Q: What does the study of a defect (r2SCAN, against HSE06's band edges) give for H$_{i}$ in Cu$_{3}$SbS$_{3}$ (Pnma, no. 62)?
A: The defect's formation energy in mid-gap, under the growth that favours it is 1.47 eV.